First-principles data

GAM gives InGa$_4$Sb$_2$P$_3$ in Cm, #8 an energy of mixing from InGa4Sb5 and InGa4P5 in the Imm2 structure of 63.28 meV/atom.